[DFT-PBEsol] YSc4Ir5 in P4/mmm: elastic constant C44 = 81.00 GPa, Poisson's ratio (Hill average) = 0.294, longitudinal speed of sound in a polycrystal = 4.847 km/s, transverse speed of sound in a polycrystal = 2.616 km/s, elastic Debye temperature = 339.4 K
[MACE-MPA-0 (machine-learned potential)] Ga₂Hf₅Ge₃ in R3̄m, No. 166: elastic constant C44 = 82.02 GPa, Poisson's ratio (Hill average) = 0.348, longitudinal speed of sound in a polycrystal = 3.630 km/s, transverse speed of sound in a polycrystal = 1.752 km/s, elastic Debye temperature = 214.6 K
[PET-OMAD-S (machine-learned potential)] BeCd3S4 in I-42m: elastic constant C44 = 33.74 GPa, Poisson's ratio (Hill average) = 0.334, longitudinal speed of sound in a polycrystal = 4.680 km/s, transverse speed of sound in a polycrystal = 2.339 km/s, elastic Debye temperature = 280.9 K
[DFT-PBEsol] CuFe₇ in Fm3̄m, No. 225 (remark: doubtful): elastic constant C44 = 189.3 GPa, largest spin moment on one atom = 2.057 μB, Poisson's ratio (Hill average) = 0.257, longitudinal speed of sound in a polycrystal = 6.480 km/s, transverse speed of sound in a polycrystal = 3.705 km/s, elastic Debye temperature = 559.5 K
[GFN1-xTB (tight binding)] MoTi₄CN₂ in P6̄m2, No. 187: elastic constant C44 = 73.79 GPa, Poisson's ratio (Hill average) = 0.308, longitudinal speed of sound in a polycrystal = 7.176 km/s, transverse speed of sound in a polycrystal = 3.777 km/s, elastic Debye temperature = 551.3 K
[PET-MAD-S 1.6+D3(BJ) (machine-learned potential)] Zn₃Be₂S₅ in R3m, No. 160: elastic constant C44 = 38.66 GPa, Poisson's ratio (Hill average) = 0.281, longitudinal speed of sound in a polycrystal = 6.285 km/s, transverse speed of sound in a polycrystal = 3.467 km/s, elastic Debye temperature = 445.2 K
[GFN1-xTB (tight binding)] 4H-SiC: elastic constant C44 = 114.0 GPa, Poisson's ratio (Hill average) = 0.229, Vickers hardness (empirical estimate) = 20.39 GPa, longitudinal speed of sound in a polycrystal = 11.41 km/s, transverse speed of sound in a polycrystal = 6.768 km/s, elastic Debye temperature = 994.6 K; vs observed: C44 = 169 GPa (hexagonal (4H, 6H), single crystal, one value given for both 4H and 6H), Poisson's ratio = 0.21 (4H, 298 K), Knoop hardness = 23.9 GPa (4-layer polytype, ceramic, 300 g load, mixed 4H/6H, powder with 0.98 wt% O, 3.12 g/cm3), longitudinal speed of sound = 13.5 km/s (4H), Debye temperature = 1300 K (4H, 300 K); SiC (phase not stated): transverse speed of sound = 7.27 km/s
[PET-OMAD-S (machine-learned potential)] In3Al4AsP6 in R3m: elastic constant C44 = 29.65 GPa, Poisson's ratio (Hill average) = 0.296, Vickers hardness (empirical estimate) = 5.164 GPa, longitudinal speed of sound in a polycrystal = 5.644 km/s, transverse speed of sound in a polycrystal = 3.039 km/s, elastic Debye temperature = 356.0 K
[MACE-MPA-0 (machine-learned potential)] Zn₄PdPt₅ in P4/mmm, No. 123: elastic constant C44 = 78.59 GPa, Poisson's ratio (Hill average) = 0.337, longitudinal speed of sound in a polycrystal = 4.193 km/s, transverse speed of sound in a polycrystal = 2.081 km/s, elastic Debye temperature = 283.7 K
[Tersoff (force field)] ST12 Si: elastic constant C44 = 33.16 GPa, Poisson's ratio (Hill average) = 0.257, Vickers hardness (empirical estimate) = 4.680 GPa, longitudinal speed of sound in a polycrystal = 6.235 km/s, transverse speed of sound in a polycrystal = 3.566 km/s, elastic Debye temperature = 441.1 K; vs observed: Si (Fd-3m): microindentation hardness = 1150 kgf/mm², longitudinal speed of sound = 9101 m/s, or 9.101 km/s, Debye temperature = 645 K (single crystal, 280 K); Si (cubic, Fd-3m): transverse speed of sound = 5.3 km/s; Si (phase not stated): Poisson's ratio = 0.22 (single crystal, listed for {111} silicon)
[EAM (force field)] Zr3Ni2Cu in P4/mmm: elastic constant C44 = 74.87 GPa, Poisson's ratio (Hill average) = 0.329, longitudinal speed of sound in a polycrystal = 4.834 km/s, transverse speed of sound in a polycrystal = 2.439 km/s, elastic Debye temperature = 324.2 K
[PET-OMat-S (machine-learned potential)] CoV₂ in P3̄m1, No. 164: elastic constant C44 = 62.64 GPa, Poisson's ratio (Hill average) = 0.331, longitudinal speed of sound in a polycrystal = 6.078 km/s, transverse speed of sound in a polycrystal = 3.054 km/s, elastic Debye temperature = 441.1 K
[GFN1-xTB (tight binding)] Ga₃PAs₂ in I4̄m2, No. 119, cell parameters taken from In₃PAs₂: elastic constant C44 = 26.18 GPa, Poisson's ratio (Hill average) = 0.153, longitudinal speed of sound in a polycrystal = 3.875 km/s, transverse speed of sound in a polycrystal = 2.480 km/s, elastic Debye temperature = 268.7 K
[GFN1-xTB (tight binding)] SnGeSi₁₀ in P3m1, No. 156: elastic constant C44 = 32.56 GPa, Poisson's ratio (Hill average) = 0.298, Vickers hardness (empirical estimate) = 5.583 GPa, longitudinal speed of sound in a polycrystal = 6.702 km/s, transverse speed of sound in a polycrystal = 3.595 km/s, elastic Debye temperature = 421.3 K
[EAM (force field)] Ni₆PdFe in P6̄m2, No. 187: elastic constant C44 = 44.96 GPa, Poisson's ratio (Hill average) = 0.325, longitudinal speed of sound in a polycrystal = 4.994 km/s, transverse speed of sound in a polycrystal = 2.542 km/s, elastic Debye temperature = 374.6 K
[SevenNet-0 (machine-learned potential)] In₃Fe in P4₂/mnm, No. 136, cell parameters taken from RuIn₃: elastic constant C44 = 12.74 GPa, Poisson's ratio (Hill average) = 0.371, longitudinal speed of sound in a polycrystal = 2.392 km/s, transverse speed of sound in a polycrystal = 1.083 km/s, elastic Debye temperature = 127.4 K
[hybrid DFT (HSE06)] Ni₇V in P6̄m2, No. 187 (remark: doubtful: a missing or small moment may come from starting with too little spin, or none): elastic constant C44 = 53.84 GPa
[MACE-MPA-0 (machine-learned potential)] Al₃Ir₂Mn in P4/mmm, No. 123: elastic constant C44 = 129.6 GPa, Poisson's ratio (Hill average) = 0.238, longitudinal speed of sound in a polycrystal = 5.270 km/s, transverse speed of sound in a polycrystal = 3.091 km/s, elastic Debye temperature = 430.9 K
[PET-OMAD-S (machine-learned potential)] W₂HfSi₂C₅ in R3m, No. 160: elastic constant C44 = 36.87 GPa, Poisson's ratio (Hill average) = 0.358, longitudinal speed of sound in a polycrystal = 5.758 km/s, transverse speed of sound in a polycrystal = 2.709 km/s, elastic Debye temperature = 392.9 K
[MACE-MPA-0 (machine-learned potential)] Ni₂Co₅Ge₄ in P3m1, No. 156: elastic constant C44 = 50.77 GPa, Poisson's ratio (Hill average) = 0.342, longitudinal speed of sound in a polycrystal = 5.287 km/s, transverse speed of sound in a polycrystal = 2.589 km/s, elastic Debye temperature = 374.4 K
[hybrid DFT (HSE06)] Al₃CoHf₂ in P6₃/mmc, No. 194 (remark: doubtful): elastic constant C44 = 99.19 GPa, Poisson's ratio (Hill average) = 0.183, longitudinal speed of sound in a polycrystal = 5.573 km/s, transverse speed of sound in a polycrystal = 3.471 km/s, elastic Debye temperature = 446.5 K
[hybrid DFT (HSE06)] ZnCu₂Hf in P4/mmm, No. 123: elastic constant C44 = 57.49 GPa
[PET-MAD-S 1.6 (machine-learned potential)] Na₂KP in R3m, No. 160: elastic constant C44 = 4.76 GPa, Poisson's ratio (Hill average) = 0.239, longitudinal speed of sound in a polycrystal = 4.356 km/s, transverse speed of sound in a polycrystal = 2.549 km/s, elastic Debye temperature = 268.6 K
[PET-OMat-S (machine-learned potential)] CrAgTe₂ in R3̄m, No. 166: elastic constant C44 = 3.96 GPa, Poisson's ratio (Hill average) = 0.375